Calculations on NbW$_{3}$S$_{7}$Se in Pm (ε_[010] = +1.5%, uniaxial) with GFN1-xTB (tight binding) yield a V/N of 17.2 Å3/atom.